AM05 gives In substituting for Au in PtAu2Zn in P4/mmm (1 in 16) (remark: doubtful: it includes the strain energy of another functional's geometry) a ΔE_sub of -0.3 eV.
r²SCAN gives BaCaGe (barium calcium germanide) in Pnma, no. 62 a lattice constant a of 8.599 Å, a lattice parameter b of 5.093 Å and a lattice parameter c of 9.133 Å.
HSE06 gives the intermetallic TiFeCuAl(110) surface in F-43m, no. 216 (16.6 Å thick) a calculated E_gap of 0.0 eV.
TASK gives a neutral missing phosphorus atom (site 6 of 6) in InGaAl4P6 (indium gallium aluminum phosphide) in P3m1, no. 156 (36-atom supercell) (remark: doubtful) a net spin magnetic moment per cell of 1 μB.
HSE06 predicts that BeCu2GeS4 in C2, no. 5 has a median optical transition energy E_med of 6.668 eV.
PBEsol+D3 gives the (110) facet of NaAgC2 (sodium silver carbide) in P4/mmm, no. 123 (7.9 Å thick) a calculated direct band gap of 2.157 eV.
PET-OMat-S (machine-learned potential) predicts that MnCr2Co6Ge3 (manganese chromium cobalt germanide) in C2/m, no. 12 has a G_Hill of 81.79 GPa, an E_Hill of 214.7 GPa, a maximum zone-centre vibrational frequency of the computational cell of 292.7 1/cm, a mixing energy relative to MnCo2Ge and CrCo2Ge in the P4/mmm structure of -0.239 meV/atom, a Poisson's ratio ν_H in the Hill approximation of 0.313 and a longitudinal acoustic velocity (polycrystalline average) of 5.937 km/s.
r²SCAN gives a neutral tantalum-on-titanium antisite defect in Sr3TaTi2O9 (strontium tantalum titanium oxide) in P-3m1, no. 164 (45-atom supercell) a DOS within ~0.4 eV of E_F of 0.209 states/eV per atom.